CaAu2S2 (space group I41/amd) / r²SCAN+rVV10 / atomic volume: 22 A^3/atom
ThRhC2 (space group Amm2) / DFT (r2SCAN) / atomic volume: 15 A^3/atom
ZrAuIn (space group F-43m) / hybrid DFT (HSE06) / total magnetic moment per atom: 0.0 μB/atom
zircon-type CaCrO4 / Slack's formula on r²SCAN's elastic constants / κ_lat at 300 K from Slack's equation: 2.36 W m-1 K-1